Computed values

formula	system	theory	remark	infrared intensity per cell, sum of the two in-plane polarizations [km/mol]
α-cristobalite SiO2(101) slab bearing 4.9 single silanols (≡Si-OH) per square nanometer of surface	band of the O-H stretch of OH bonded to Hf (the 2nd highest in wavenumber of 3 such; one mode per cell) at the reacting site before the step Hf-O-H* + Hf(NMe2)4 → Hf-O-Hf(NMe2)3* + HNMe2 (earlier: HfCl4 binds at O-H and loses Cl as HCl, then H2O replaces the grafted group's Cl with OH, releasing HCl (three times)), lateral cell size 1.6 nm²	DFT-PBEsol	not checked against measurements; rough, from few k-points	140